HSE06 on r2SCAN+rVV10 geometries gives single-layer CuInP2Se6 with the CuInP2S6 structure (at +2% biaxial strain, relaxed from a polar start, dipole pointing up) (remark: not checked against measurements) a 2D polarization P_z (+z upward, normal to the layers) of 3.33 pC/m and an out-of-plane electrostatic potential difference Δφ, vacuum above minus below of 0.376 V.